Computed values

Hf<sub>2</sub>MoSi<sub>2</sub> (hafnium molybdenum silicide) [No. 127] by HISS → calculated band gap 0.0 eV
Ba2SeH2 [P-3m1], (10-11) surface, 6.9 Å film by HISS → calculated band gap 3.1 eV